{"formula": "Ca6Zn5Ga", "sg": "Cmmm", "case": "(010) surface, 22.9 Å film", "xc": "GGA-PBEsol", "surface energy [J/m²]": 0.75}
{"formula": "Y6RuSb2", "sg": "P-62m", "case": "(10-10) surface, 7.0 Å film", "xc": "PET-MAD-S 1.6 (machine-learned potential)", "surface energy [J/m²]": 0.97}